Simulation summary

Within DFT (PBEsol), CoFe2Pd3 (space group Cm, no. 8) is found to have a density of 10.42 g/cm^3, an average nearest-neighbor distance of 2.509 Å, a lattice parameter along the a axis of 11.22 Å, a lattice constant b of 2.678 Å, a cell parameter along the c axis of 5.348 Å and an angle between the a and c axes of the conventional cell of 103.8 deg.
Within HSE06 hybrid DFT, CdGeSe (space group P3m1, no. 156) is found to have a DOS within ~0.2 eV of E_F of 0.263 states/eV per atom and an average Fermi velocity of 7.990 10⁵ m/s.
Within vdW-DF3-opt1, GeSe6Sn2 (space group P-3m1, no. 164) is found to have a ΔH_f of -0.25 eV atom⁻¹.
Within B1WC, Ag2SbAlSe4 (space group Ama2) is found to have a calculated E_g of 0.57 eV.